First-principles data

## vacuum-separated Hf$_{0.5}$Zr$_{0.5}$O$_{2}$ ($\bar{1}$11) slab containing 6 cation layers and constructed from the monoclinic structure (space group P21/c), Hf and Zr in alternate planes, bare, doped with 2 Gd for Hf and 1 O vacancy per 44 Å² cell, dopants in the second cation layer
one-shot HSE06 on r²SCAN+rVV10 orbitals and geometries results
remark: the same calculation in r2SCAN+rVV10 missed its lab check; includes a move of the O vacancy to the surface
dopant segregation energy relative to the middle of the slab (negative = favorable): -0.500 eV per Gd

## Al-doped zinc-blende Ga$_{0.75}$Sc$_{0.25}$N (8.33% of cations replaced), zero pressure, one Ga$_{32}$Sc$_{12}$Al$_{4}$N$_{48}$ SQS
LDA results
remark: not checked against measurements
energy relative to the wurtzite-type (B4) structure: 48.9 meV per formula unit

## 4H-SiC, (N$_{C}$–Cl$_{C}$) defect complex, 4H, q = 0, C site (4 × Si at 1.88–1.90 Å)
r2SCAN results
remark: such values missed their lab check; the frozen core may make Si's shifts 10 to 20% too large
initial-state Si 2p BE shift vs. pristine bulk (one atom, 3.9 Å from defect center): -0.68 eV

## Σ41 (540)[001] symmetric tilt grain boundary in bcc Mo
r2SCAN results
remark: this method missed its lab check
grain boundary energy: 1.458 J/m2
excess volume per unit area: 0.13 Å

## the gas-phase reaction SiH3(NEtMe) → SiH3 + NEtMe
ωB97M(2)//PBE0-D3(BJ) results
remark: not checked against measurements
bond dissociation energy at 298 K (as an enthalpy): 377.7 kJ/mol

## reaction Ir(cod)* + O* → Ir* + cyclo[CH(O)CH2CH2CHCHCH2CH2CH]* on Ir(211), cod: 1,5-cyclooctadiene
rev-vdW-DF2 results
remark: this method missed its lab check; a much lower path may exist; only an estimate, as no saddle converged; further bonds break past the saddle
E$_{TS}$ − E$_{IS}$, with the reactants adsorbed separately as the initial state: 3.57 eV

## amorphous Al$_{2}$O$_{3}$ film surface with an areal OH density of 7.2/nm², reaction [C4H7O2]* + MoCl5 → Cl* + [C4H7O2]MoCl4* at a full inhibitor layer of butanoic acid (bound by nPrCOOH + OH* → C4H7O2* + H2O; 4.5 per nm²), less one molecule per cell,, A = 1.11 nm² per cell
rev-vdW-DF2//r²SCAN+rVV10 results
remark: not checked against measurements; one patch of a glass that a learned potential made; the reference layer relaxed to a lower form; the slab has a lower form
ΔE$_{rxn}$ (separated reactants → adsorbed products): 0.24 eV

## Pt adlayer on PtSi(011) with Si termination, indexed with b < a < c, in-plane cell area 1.58 nm²
r²SCAN+rVV10//rev-vdW-DF2 results
remark: not checked against measurements; the surface itself rearranges; lies above a mixture of thinner and denser layers in rev-vdW-DF2; may be far too high, as forms that rebuild the surface were set aside
average formation energy per adsorbate at a coverage of 7.6 nm⁻², relative to bulk Pt: 0.06 eV
average formation energy per adsorbate at a coverage of 10.1 nm⁻², relative to bulk Pt: 0.00 eV

## N segregated to the coincidence interface between Ru(0001) and Ta-terminated TaN(0001) in the WC structure, solute coverage 1 atom per 1.01 nm², 16:13 coincidence cell, 13.9° rotation, TaN strained 2.2% and 2.2%
PBEsol results
remark: the same calculation in r2SCAN missed its lab check; an idealized interface, with no sites tried inside the TaN; the conductor would break within itself first
change in ideal work of separation per segregant atom, Rice-Wang thermodynamic model, segregant on the Ru fracture surface (negative if embrittling): -0.03 eV

## non-crystalline In$_{2}$O$_{3}$, O atom (bonded to 3 In; 2.89 Å from the defect) at interstitial H (charge -1; as H on metal; nearest metals In at 1.8 Å, In at 1.9 Å, In at 2.8 Å, In at 2.9 Å and In at 3.5 Å)
r2SCAN results
remark: not checked against measurements; a learned potential made the glass; usually not the lowest form at this charge; without the cell's charged background, about 0.2 eV higher per unit of positive charge; with the core hole its sign may differ
O 1s binding energy shift without final-state effects, relative to the O average in the defect-free film: -0.65 eV
O 1s binding energy shift without final-state effects, relative to the same atom in the absence of the defect: -0.19 eV

## In-Zn-O in the amorphous phase (In:Zn at. ratio 1:3), O atom (neighbours Zn at 1.93 Å (which has 4 O), Zn at 2.08 Å (4 O), In at 2.13 Å (4 O), In at 2.48 Å (6 O); 1.81 Å from the defect) at an O vacancy (charge +2; the missing O was bonded to 4 In; nearest metals In at 2.2 Å, In at 2.5 Å, In at 2.6 Å, In at 2.6 Å and Zn at 2.9 Å)
HSE06 on r²SCAN geometries results
remark: such values missed their lab check; a learned potential made the glass
¹⁷O quadrupolar coupling constant C_Q: -2.33 MHz
η (EFG): 0.40

## Ru_i in amorphous W$_{39}$Si$_{23}$N$_{38}$, seeded in the largest open-volume sites and relaxed, site-averaged
r2SCAN results
remark: not checked against measurements; a learned potential made the glass; the glass settled further at some sites
formation energy with μ_Ru = E(bulk Ru): 0.35 eV

## gas-phase reaction SrCp2 + HF → SrCpF + CpH
transition-state theory on r²SCAN-D4//PBE0-D3(BJ) results
remark: not checked against measurements; the saddle lies below the separated products; the reactants first form a complex; the barrier from the reactants' complex may be much higher; at the collision or kT/h limit
log10 k$_{eff}$ (s⁻¹) per molecule at 100 Pa co-reactant pressure and 200 °C: 6.9
log10 k$_{eff}$ (s⁻¹) per molecule at 100 Pa co-reactant pressure and 300 °C: 6.9
log10 k$_{eff}$ (s⁻¹) per molecule at 100 Pa co-reactant pressure and 400 °C: 6.9

## gas-phase dissociative ionization e⁻ + MgH(vinyl) → MgH⁺ + C2H3 + 2 e⁻
PBE0-D3(BJ)//ωB97X-D3(BJ) results
remark: not checked against measurements
thermochemical threshold at 0 K: 9.95 eV

## molybdenum on Si sites in the tetragonal MoSi$_{2}$(110) / Ti-terminated TiN(111) coincidence interface, interface area per antisite atom 0.71 nm², commensurate at 4:9 surface cells, 0.1° twist, TiN strains 0.9% / 0.6%
r2SCAN results
remark: not checked against measurements; an idealized interface, with no sites tried inside the TiN
solute segregation energy to the energetically preferred site from a substitutional site in bulk MoSi$_{2}$ (negative if bound): -2.23 eV

## O in place of one Mo atom 1.1 Å below the Si-terminated tetragonal MoSi2(112) surface, O relaxes off the site
RPBE on rescaled rev-vdW-DF2 geometries results
remark: the same calculation in rev-vdW-DF2 missed its lab check on pure metals; metastable, as the impurity lies over 1 eV lower away from the site
substitution energy of O for Mo (O referenced to gas-phase H$_{2}$O minus H$_{2}$, Mo to solid Mo): 3.22 eV
impurity segregation energy, E(this site) − E(same site type 5.0 Å deep): -0.96 eV